{"compound": "Nb2B3", "space_group": "Cmcm, #63", "method": "RPBE", "remark": "not checked against measurements", "Fermi surface area summed over both spins [Å⁻²]": 28.0, "mean Fermi velocity [×10⁵ m/s]": 6.60, "density of states at the Fermi level [states/(eV atom)]": 0.293}
{"compound": "YCo2Si2", "space_group": "I4/mmm", "method": "RPBE", "remark": "not checked against measurements", "Fermi surface area summed over both spins [Å⁻²]": 21.3, "mean Fermi velocity [×10⁵ m/s]": 4.21, "density of states at the Fermi level [states/(eV atom)]": 0.557}
{"compound": "Rh3Nb", "space_group": "P6_3/mmc, #194", "method": "DFT (r2SCAN)", "remark": "not checked against measurements", "Fermi surface area summed over both spins [Å⁻²]": 33.2, "mean Fermi velocity [×10⁵ m/s]": 5.50, "density of states at the Fermi level [states/(eV atom)]": 0.588}
{"compound": "epsilon-Ti2N", "space_group": "P42/mnm", "method": "RPBE", "remark": "not checked against measurements", "Fermi surface area summed over both spins [Å⁻²]": 23.4, "mean Fermi velocity [×10⁵ m/s]": 3.75, "density of states at the Fermi level [states/(eV atom)]": 0.501}